Computed values

formula & symmetry & case & theory & lowest optical phonon at the zone centre (negative if imaginary) [cm⁻¹] \\
\hline
trigonal Ti6O & P-31m, #162 & uniaxially strained by +3.6% along [0001] & GFN1-xTB (tight binding) & 148.5 \\